With DFT-r2SCAN, we obtain for delta′-niobium nitride (P6₃/mmc) a surface energy of the lowest termination of the easiest face of 2.15 J/m² and a work function of the lowest termination of the easiest face of 3.06 eV. Calculations on RhNi₃Y₂ (R-3m) with DFT-r2SCAN yield a surface energy of the lowest termination of the easiest face of 1.48 J/m². Calculations on NbBa₂O₄ (I4/mmm) with DFT-PBEsol yield a surface energy of the lowest termination of the easiest face of 0.50 J/m². Calculations on BaSrNb2O6 (Fm-3m) with DFT-r2SCAN yield a surface energy of the lowest termination of the easiest face of 0.63 J/m² and a work function of the lowest termination of the easiest face of 1.00 eV. With DFT-r2SCAN, we obtain for NbTi₂O₆ (P4₂/mnm) a surface energy of the lowest termination of the easiest face of 0.68 J/m² and a work function of the lowest termination of the easiest face of 4.70 eV. Calculations on RhNi₂Mn₃P₃ (Amm2) with DFT-r2SCAN yield a surface energy of the lowest termination of the easiest face of 1.26 J/m² and a work function of the lowest termination of the easiest face of 4.42 eV. Calculations on InFe₃Ge₂ (P6/mmm) with DFT-r2SCAN yield a surface energy of the lowest termination of the easiest face of 0.79 J/m² and a work function of the lowest termination of the easiest face of 4.66 eV. Calculations on GaHf6N3 (P21/m) with DFT-r2SCAN yield a surface energy of the lowest termination of the easiest face of 1.60 J/m² and a work function of the lowest termination of the easiest face of 4.17 eV.